First-principles data

At the DD-PBE0 level, H at an interstitial site in amorphous In-Zn oxide (In:Zn = 5:1 at. ratio) (mean of the samples) (remark: a learned potential made the glass; not checked against measurements) shows a charge transition level ε(+1/-1) below the CBM using the lowest-energy site of each charge state (-1 state restricted to the hydride) of -1.03 eV.
According to r²SCAN+rVV10 on rescaled rev-vdW-DF2 geometries, Ni in place of one Si atom 0.4 Å below the Sc-terminated ScSi(010) surface (axes c < a < b) (remark: the same calculation in rev-vdW-DF2 missed its lab check on pure metals; reference state: run without spin, though it may be magnetic) has a seg. energy (ref. like site at depth 5.4 Å, negative favors this site) of -0.21 eV.
At the r²SCAN+rVV10 level, Br-covered RuAl(110) at a coverage of 4.0 Br atoms/nm², starting from the clean surface (lateral cell area of 1.00 nm²) (remark: from a provisional projection; r2SCAN+rVV10's magnetism here may be an artefact) shows a mean ICOHP in the starting surface of the ruthenium–aluminum back bonds that remain intact, surface Ru subsequently bonded to 1 added Br of -1.94 eV and a mean ICOHP of remaining ruthenium–aluminum back bonds after the modification at surface Ru attached to 1 added Br of -1.84 eV.
According to r²SCAN+rVV10, the reaction Si-CH3 + CH3OH → Si-OCH3 + CH4 of one molecule with one Si-CH3 bond in low-k organosilicate glass (SiCOH) with a 2:3 CH3:Si ratio (Si27C18O45H54 supercell) (at one 1.84 Å bond picked for a low transition state and for a low product, with the attacked Si bonded to 3 O and 1 C, and the leaving C to 3 H and 1 Si at angles of 109°, 112° and 112° to the bond, with the molecule beside it, before it reacts) (remark: the glass is a bond-switching model) has a partial charge of the attacked silicon from Bader analysis of 3.16 e, an AIM charge on the departing carbon atom of -0.72 e, a QTAIM charge of the molecule's O atom of -1.18 e and an AIM charge on the hydrogen atom being transferred of 0.62 e.
According to PW6B95-D3(BJ)//ωB97X-D3(BJ), the gas-phase abstraction pathway from SiBr4 + H to SiBr3 + HBr (remark: the same calculation in ωB97M-V missed its lab check on activation energies) has a 298 K activation enthalpy for the doublet channel measured from the separated-reactant asymptote of 31.0 kJ/mol.
According to rev-vdW-DF2//r²SCAN+rVV10, the reaction [C2H3O2]* + Ru(PhEt)(Et-chd) → [C2H3O2]Ru(PhEt)* + Et-chd (Ru(PhEt)(Et-chd) = (1-ethyl-1,4-cyclohexadiene)(ethylbenzene)ruthenium) at a full inhibitor layer of acetic acid (bound by AcOH → C2H3O2* + ½ H2; 7.6 per nm²), less one molecule per cell, on clean (0001) facet of Ru (lateral cell area: 1.57 nm²) (remark: not checked against measurements) has an overall reaction energy, separated reactants to separated products of 2.25 eV.
According to HSE06 on r²SCAN+rVV10 geometries, Pca2₁ Hf0.5Zr0.5O2 with 6.25% Gd on cation sites, compensated by vacancies on 1.56% of O sites (biaxially strained (-3%) (001) film, single Hf15Zr15Gd2O63 SQS, coherent polarization reversal by exchange of the polar and nonpolar spacer layers) (remark: 4f levels left out) has a computed E_g (at the transition state) of 5.11 eV.
At the DFT-r2SCAN level, wurtzite-type Ga0.75Sc0.25N with aluminum substituted on 8.33% of the cation sites (σ = 0, Ga32Sc12Al4N48 SQS (one configuration), lowest path found for P reversal of 48 f.u., no constraint on the path) (remark: not checked against measurements) shows a ferroelectric switching barrier of 87.4 meV per formula unit.
At the ωB97M-V//r²SCAN+rVV10 level, bis(ethylcyclopentadienyl)ruthenium adsorbed on a full inhibitor layer of butylphosphonic acid (bound by BuPO3H2 + OH* → PC4H10O3* + H2O; 3.3 per nm²) on amorphous HfO2 surface bearing 6.7 OH groups per nm² (lateral cell area: 1.19 nm²) (remark: not checked against measurements; one patch of a glass that a learned potential made) shows an energy of molecular adsorption, with negative values meaning bound of -0.93 eV.
At the RPBE//rev-vdW-DF2 level, the reaction N2H4* → NH2NH* + H* on Ir(111) precovered with 3.9 NH per nm² (1.03 nm² cell) (remark: not checked against measurements; the layer has a lower arrangement that the search missed; the search may have missed a lower arrangement of the layer) shows a reaction energy E_rxn, non-interacting separate adsorbates of 0.40 eV.
According to PBE0-D3(BJ)/SMD//B3LYP-D4, the HF2⁻-induced splitting of the Si–N bond of the water-solvated silicon nitride cluster Si(NH2)2F-NHSiH3 (associative pathway, 3 additional explicit waters, etchant concentration 1 mol/L) (remark: this method missed its lab check; the change with temperature is unreliable; probably overstates the barrier, as another protonated group would leave first; another path, with a much lower barrier, may be taken instead; ωB97M-V's Si-N barriers are far below those from measured etch rates) has a per-bond log10 TST rate (rate in s⁻¹) for 1 M etchant at T = 80 °C of 3.8.
At the rev-vdW-DF2 level, CH3NCH on Mo(321) shows a shortest C–Mo bond length between adsorbate and surface of 2.17 angstrom, a shortest N–Mo bond length between adsorbate and surface of 2.17 angstrom, an internal C-H bond length of the adsorbate of 1.10 angstrom and a length of the longest C-N bond within the adsorbed species of 1.48 angstrom.
According to ωB97M(2)//PBE0-D3(BJ), the gas-phase reaction SiCpF3 → SiF3 + Cp (remark: not checked against measurements) has a bond strength as the dissociation enthalpy at T = 298 K of 347.4 kJ/mol.
According to DFT-r2SCAN, P21/m AuAl(010) under a thin melt-quenched TiN layer (layer of 44 atoms per nm², mean of 2 samples, 160 Å² surface cell, cell with β = 92°) (remark: a learned potential made the layer) has an average Al-N bonding distance, added atoms to substrate atoms of 1.98 angstrom, an average Al-Ti bonding distance, added atoms to substrate atoms of 2.95 angstrom and an average Au-Ti bonding distance, added atoms to substrate atoms of 3.01 angstrom.
At the transition-state theory on r²SCAN+rVV10 level, trichloro(cyclopentadienyl)hafnium adsorbed on a full inhibitor layer of acetic acid (bound by AcOH + OH* → C2H3O2* + H2O; 3.4 per nm²), less one molecule per cell, on amorphous SiO2 with 4.1 OH per nm² (1.45 nm² cell) (remark: not checked against measurements; one patch of a glass that a learned potential made; the slab has a lower form; with estimated vibrations) shows an Arrhenius parameter E_a of molecular desorption at 250 °C of 0.90 eV, a log10 of the attempt frequency for molecular desorption in s⁻¹ at 250 °C of 17.8, a 150 °C rate constant for desorption as the intact molecule, as log10(k/s⁻¹) of 7.1, a 250 °C rate constant for desorption as the intact molecule, as log10(k/s⁻¹) of 9.2 and a 350 °C rate constant for desorption as the intact molecule, as log10(k/s⁻¹) of 10.6.
According to rev-vdW-DF2, the elementary step CH3C* + * → CH2C* + H* on Al3Ta(110) with Al termination has a d(C–H) at the transition state for the bond being cleaved of 1.58 angstrom, a modulus of the imaginary harmonic frequency of the transition structure on a rigid slab of 658 cm⁻¹ and a change in forward activation energy on including zero-point energy of -0.14 eV.